First-principles data

r2SCAN+rVV10 run on HfNbS4 [P2/m] finished: reflectance at a wavelength of 450 nm = 27 %, reflectance at a wavelength of 550 nm = 38 %, reflectance at a wavelength of 633 nm = 34 %, reflectance at a wavelength of 650 nm = 33 %
r2SCAN meta-GGA run on Zr3Al2 [P4/mbm] finished: reflectance at a wavelength of 450 nm = 43 %, reflectance at a wavelength of 550 nm = 42 %, reflectance at a wavelength of 633 nm = 44 %, reflectance at a wavelength of 650 nm = 45 %
r2SCAN meta-GGA run on Li2RhSi2 [R-3m] finished: reflectance at a wavelength of 450 nm = 40 %, reflectance at a wavelength of 550 nm = 47 %, reflectance at a wavelength of 633 nm = 42 %, reflectance at a wavelength of 650 nm = 41 %
r2SCAN meta-GGA run on Rh5SnB2 [Immm] finished: reflectance at a wavelength of 450 nm = 50 %, reflectance at a wavelength of 550 nm = 56 %, reflectance at a wavelength of 633 nm = 57 %, reflectance at a wavelength of 650 nm = 58 %
r2SCAN meta-GGA run on Sr3Rh2Zn [R-3c] finished: reflectance at a wavelength of 450 nm = 42 %, reflectance at a wavelength of 550 nm = 46 %, reflectance at a wavelength of 633 nm = 47 %, reflectance at a wavelength of 650 nm = 48 %
r2SCAN meta-GGA run on Cu3CoS4 [I-42m] finished: reflectance at a wavelength of 450 nm = 38 %, reflectance at a wavelength of 550 nm = 51 %, reflectance at a wavelength of 633 nm = 50 %, reflectance at a wavelength of 650 nm = 50 %
r2SCAN meta-GGA run on Nb2Fe3Sn [P63/mmc] finished: reflectance at a wavelength of 450 nm = 51 %, reflectance at a wavelength of 550 nm = 55 %, reflectance at a wavelength of 633 nm = 54 %, reflectance at a wavelength of 650 nm = 54 %
r2SCAN meta-GGA run on Ti4MnCo [P4/mmm] finished: reflectance at a wavelength of 450 nm = 50 %, reflectance at a wavelength of 550 nm = 55 %, reflectance at a wavelength of 633 nm = 56 %, reflectance at a wavelength of 650 nm = 57 %
r2SCAN meta-GGA run on CaAuZn2Ga [Imm2] finished: reflectance at a wavelength of 450 nm = 67 %, reflectance at a wavelength of 550 nm = 72 %, reflectance at a wavelength of 633 nm = 75 %, reflectance at a wavelength of 650 nm = 74 %
r2SCAN meta-GGA run on Sc4MgPtCu2 [R-3m] finished: reflectance at a wavelength of 450 nm = 40 %, reflectance at a wavelength of 550 nm = 51 %, reflectance at a wavelength of 633 nm = 51 %, reflectance at a wavelength of 650 nm = 52 %
r2SCAN meta-GGA run on Ti6CN [P-31c] finished: reflectance at a wavelength of 450 nm = 47 %, reflectance at a wavelength of 550 nm = 51 %, reflectance at a wavelength of 633 nm = 56 %, reflectance at a wavelength of 650 nm = 56 %
r2SCAN meta-GGA run on Rh5Ge7 [I4mm] finished: reflectance at a wavelength of 450 nm = 48 %, reflectance at a wavelength of 550 nm = 53 %, reflectance at a wavelength of 633 nm = 52 %, reflectance at a wavelength of 650 nm = 52 %